DFT results

Crystal, System, Functional, Remark, Result
α-cristobalite SiO2(101) with 4.9 single Si-OH groups per nm², "reaction O-AlEt2* + NH3 → O-AlEt(NH2)* + C2H6 (co-reactant's ligand exchange; following O-H* + AlEt3 → O-AlEt2* + C2H6; the grafted Al is bonded to one O and one OH of the surface), cell cross-section 1.63 nm² parallel to the surface", transition-state theory on r2SCAN+rVV10, this method missed its lab check on barriers, "log rate (base 10, s⁻¹ per free site) with the gas at 1 Torr as the initial state, at 300 °C 4.6; log rate (base 10, s⁻¹ per free site) with the gas at 1 Torr as the initial state, at 400 °C 4.2; lg(k/s⁻¹), adsorbed state → TS, at 100 °C 3.8; lg(k/s⁻¹), adsorbed state → TS, at 200 °C 5.6; lg(k/s⁻¹), adsorbed state → TS, at 300 °C 6.8; lg(k/s⁻¹), adsorbed state → TS, at 400 °C 7.7"
Si(100)-(2×1) passivated with one F per dimer atom (two per dimer), "etch step F2(g) → F (on a further Ge and a further Si) + F (on a further Si), with the surface's Ge-Si parted (the first reaction of F2 near the Si-Ge back bond of (*Ge)SiF3; once the site has reacted with 2 F2; Ge in place of three of the site's Si neighbours), simulation cell with a 1.18 nm² cross-section parallel to the surface", transition-state theory on r2SCAN+rVV10, this method missed its lab check on barriers; a lower path may exist; another bond may react more easily; the saddle may be that of another motion, "lg(r/s⁻¹) per free surface site at 25 °C, starting from the gas at a pressure of 1 Torr 3.0; lg(r/s⁻¹) per free surface site at 250 °C, starting from the gas at a pressure of 1 Torr 3.0; lg(r/s⁻¹) per free surface site at 600 °C, starting from the gas at a pressure of 1 Torr 3.2; log10 of the rate coefficient in s⁻¹ for crossing the activation barrier from the adsorbed state, 25 °C 10.0; log10 of the rate coefficient in s⁻¹ for crossing the activation barrier from the adsorbed state, 250 °C 10.8"